With DFT (r2SCAN), we obtain for the (100) surface of NiZn2 (space group P4/mmm) an OH adsorption energy (r2SCAN) of -1.01 eV, an energy of chlorine adsorption with the regularized-restored SCAN (r²SCAN) functional of -1.73 eV and an atomic chlorine adsorption energy minus OH adsorption energy from the r²SCAN meta-GGA of -0.724 eV.
Calculations on a (211)-oriented Pd$_{3}$CaO$_{4}$ surface (space group No. 223) (slab: large) with DFT (r2SCAN) yield an OH adsorption energy (r2SCAN) of -0.57 eV.
Calculations on a (100)-oriented Co$_{2}$Zr$_{5}$ surface (space group No. 15) with DFT (r2SCAN) yield an OH adsorption energy (r2SCAN) of -2.60 eV.
With DFT (r2SCAN), we obtain for a (001)-oriented Ca$_{3}$Ba$_{4}$ surface (space group No. 139) an OH adsorption energy (r2SCAN) of -2.28 eV.
With DFT (r2SCAN), we obtain for a (111)-oriented G-phase Co$_{16}$Nb$_{6}$Ge$_{7}$ surface (slab: large) an OH adsorption energy (r2SCAN) of -2.097 eV.
Calculations on Al$_{8}$MgLi$_{3}$ (space group No. 156) with DFT (r2SCAN) yield an OH adsorption energy (r2SCAN) of -1.67 eV, an energy of chlorine adsorption with the regularized-restored SCAN (r²SCAN) functional of -1.93 eV and an atomic chlorine adsorption energy minus OH adsorption energy from the r²SCAN meta-GGA of -0.26 eV.
Calculations on a (010)-oriented PbNi$_{2}$Ho$_{2}$ surface (space group No. 65) with DFT (r2SCAN) yield an OH adsorption energy (r2SCAN) of -2.05 eV, an energy of chlorine adsorption with the regularized-restored SCAN (r²SCAN) functional of -2.75 eV and an atomic chlorine adsorption energy minus OH adsorption energy from the r²SCAN meta-GGA of -0.70 eV.
Calculations on Ga$_{16}$Rh$_{7}$Zr$_{6}$ (space group No. 225) with DFT (r2SCAN) (remark: −1.85 eV on another face) yield an OH adsorption energy (r2SCAN) of -3.038 eV.
With DFT (r2SCAN), we obtain for Ag2Te2Se (space group R-3m) an OH adsorption energy (r2SCAN) of 0.79 eV, an OOH adsorption energy (r2SCAN) of 4.17 eV and a r²SCAN relative adsorption energy ΔΔE_ads(OH − OOH) of -3.373 eV.
With DFT (r2SCAN), we obtain for the (100) surface of CoRuO4 (space group Cmmm) (slab: large) an OH adsorption energy (r2SCAN) of 0.90 eV.
Calculations on the (0001) surface of MgAg3In3 (space group R-3m) (slab: large) with DFT (r2SCAN) yield an OH adsorption energy (r2SCAN) of -0.10 eV, an OOH adsorption energy (r2SCAN) of 3.38 eV and a r²SCAN relative adsorption energy ΔΔE_ads(OH − OOH) of -3.478 eV.
Calculations on a (010)-oriented HgNi$_{2}$Sm$_{2}$ surface (space group No. 65) with DFT (r2SCAN) yield an OH adsorption energy (r2SCAN) of -1.84 eV, an energy of chlorine adsorption with the regularized-restored SCAN (r²SCAN) functional of -2.76 eV and an atomic chlorine adsorption energy minus OH adsorption energy from the r²SCAN meta-GGA of -0.922 eV.